Computed values

When a (100)-oriented In4CuAg surface (I422) (6.9 Å thick) is calculated with DFT-PBE, the mean distance to the closest neighbouring atom is 2.794 Å, the film thickness measured between the outermost atomic centers is 5.643 Å and the minimum distance between any two atoms is 2.735 Å.
We ran PBE+D3(BJ) on a sheet of TaMoS2Se2 (Cm) (1 layer) and found that its mean distance to the closest neighbouring atom is 2.467 Å, its out-of-plane distance between the outermost atoms is 3.461 Å, its a-axis lattice constant is 3.308 Å and its lattice parameter b is 5.717 Å.
When the (0001) surface of hcp Au (P63/mmc) (7.3 Å film) is calculated with DFT-PBE, the mean distance to the closest neighbouring atom is 2.922 Å, the film thickness measured between the outermost atomic centers is 4.935 Å and the minimum distance between any two atoms is 2.922 Å.
We ran DFT-PBEsol on the (10-10) surface of wurtzite ZnS (P63mc) (9.8 Å film) and found that its mean distance to the closest neighbouring atom is 2.265 Å, its film thickness measured between the outermost atomic centers is 7.997 Å and its minimum distance between any two atoms is 2.199 Å.